At the PBE0@PBE level, the (110) surface plane of thortveitite-type Cd2As2O7 (space group No. 12) (5.6 Å film) shows a theoretical VBM–CBM gap of 4.46 eV.

According to r2SCAN, the neutral point defect Ge_i in Sn2SiGe3 (space group No. 156) (24-atom cell, from the pure elements) has a defect formation energy of 3.04 eV.

According to PBEsol, the (001) surface plane of HfTa2C3 (space group No. 63) (6.7 Å film) has a density of electronic states g(E) within roughly 0.2 eV on either side of the Fermi level of 0.232 states/eV per atom.

As measured, CaF2 (Fm-3m) has a band gap of 12.5 eV. According to HSE06@PBE, fluorite CaF2 has a theoretical VBM–CBM gap of 9.44 eV.

According to PBEsol, ordered Al0.75In0.25P0.25As0.75 (space group No. 6) has an enthalpy of formation of -0.38 eV atom⁻¹.

According to revTPSS, the point defect Sn_Si (9-fold site) in TiPdSi2 (space group No. 11) (25% Sn) has a density of electronic states g(E) within roughly 0.4 eV on either side of the Fermi level of 0.520 states/eV per atom.

According to optB88-vdW, Mo2ReS3Se3 (space group No. 8) has a density of electronic states g(E) within roughly 0.2 eV on either side of the Fermi level of 0.466 states/eV per atom.

At the PBEsol level, the (110) surface plane of L21 Ru2FeSn (4.3 Å film) shows a density of electronic states g(E) within roughly 0.2 eV on either side of the Fermi level of 1.430 states/eV per atom, a spin polarization ratio near the Fermi energy of 18.03 % and a maximum site-projected spin moment of 2.538 μB.